First-principles data

When orthorhombic Pt$_{3}$Mo$_{5}$ (Cmmm) is calculated with HSE03, the electronic DOS in a window of about ±0.2 eV centered on the Fermi energy is 0.586 states/eV per atom.